DFT results

Crystal  Case  Functional  Remark  Change in initial-state Si 2p binding energy caused by the defect at one atom 0.0 Å from its centre [eV]  Defect-induced Si 2p core-level binding energy shift (initial-state approximation, single atom at 2.3 Å from the defect centre, lower-valued of 2 groups there) [eV]  Defect-induced Si 2p XPS binding energy shift in the initial-state approximation for the one atom of the higher-valued of 2 types located 2.3 Å from the center of the defect [eV]  Change in initial-state Si 2p binding energy caused by the defect at one atom 2.4 Å from its centre [eV]  Change in initial-state Si 2p binding energy caused by the defect at one atom 3.1 Å from its centre [eV]  Change in initial-state O 1s binding energy caused by the defect at one atom 3.2 Å from its centre [eV]
SiO₂/Si(001) stack (structure 3)  Si dangling bond (backed by three Si, a model of the Pb1 centre) (charge +1; 1.4 Å into the Si from the interface; nearest its centre are Si at 0.0 Å, Si at 2.3 Å and Si at 2.3 Å) in a stack  PBEsol on HSE06 geometries  atoms' shifts narrowly missed their lab check; one small model of the interface  1.41  0.56  0.67  0.60  0.62  0.44